| Compound | Space group | Case | Theory | Work function [eV] |
|---|---|---|---|---|
| Mg2Pd8P | #123 | (113) surface | r2SCAN | 4.70 |
| Zr3P | P42/n | (310) surface | r2SCAN | 3.25 |